Simulation summary

CdTe (F-43m) with Sb replacing 6.25% of the Te atoms (9.0×10²⁰ cm⁻³), ordered neutral dopants, r2SCAN+rVV10 lattice parameters of the pristine host, spin-orbit coupling neglected by TASK on r²SCAN geometries (remark: not checked against measurements) => average energy of the Sb p states in the valence band relative to the VB edge -0.43 eV, bottom of the Sb p level in the valence band (above the valence band edge) -0.60 eV, antimony p band top in the valence band above the valence band edge -0.18 eV, Sb p-level occupancy in the valence band 98 %, share on Sb of the Sb p level in the valence band 32 %